{"formula": "La3NPBi", "sg": "P21/m", "xc": "WC", "density of states within about 0.4 eV of the Fermi level [states/eV per atom]": 0.161}
{"formula": "Pt1 Rh4", "sg": "I4/m", "case": "neutral missing Rh atom, 30-atom supercell", "xc": "DFT-HSE06", "density of states within about 0.4 eV of the Fermi level [states/eV per atom]": 0.969}
{"formula": "Co3 Fe1 Mn1 Ni2 Pd1", "sg": "P-1", "xc": "DFT (LDA)", "density of states within about 0.4 eV of the Fermi level [states/eV per atom]": 1.306, "spin polarisation near the Fermi level [%]": -7.85, "largest spin moment on one atom [μB]": 2.681}
{"formula": "Al3 Cu2 La1", "sg": "P6/mmm", "xc": "DFT-HSE06", "density of states within about 0.4 eV of the Fermi level [states/eV per atom]": 0.242}